DFT results

With LDA, we obtain for Co4C [No. 221] a density of states within about 0.4 eV of the Fermi energy of 1.357 states/eV per atom, a spin polarization P close to the Fermi level of -57.39 % and a highest spin magnetic moment among all atomic sites of 1.955 μ_B.
Calculations on Hf3MoW2N6 [No. 189] with GGA-PBE yield a density of states within about 0.4 eV of the Fermi energy of 0.386 states/eV per atom.
Calculations on Ta-site vanadium (site 2 of 2) in Ta3WN4 [No. 187] (1 in 12) with r²SCAN yield a density of states within about 0.4 eV of the Fermi energy of 0.262 states/eV per atom.
Calculations on Nb4As3N [No. 5] with GGA-PBE yield a density of states within about 0.4 eV of the Fermi energy of 0.285 states/eV per atom.
Calculations on the Ge_B defect (next to 4 N) in B4N3As [No. 25] (25% Ge) with GGA-PBEsol yield a density of states within about 0.4 eV of the Fermi energy of 0.114 states/eV per atom.
Calculations on AgTeSe2 [No. 139] with revPBE+D3(BJ) (remark: doubtful) yield a density of states within about 0.4 eV of the Fermi energy of 0.471 states/eV per atom.
Calculations on the O_C defect in Hf4C3N [No. 221] (1 in 12) with LDA yield a density of states within about 0.4 eV of the Fermi energy of 0.180 states/eV per atom.
Calculations on Cr3Ga [No. 223] with r²SCAN yield a density of states within about 0.4 eV of the Fermi energy of 0.635 states/eV per atom.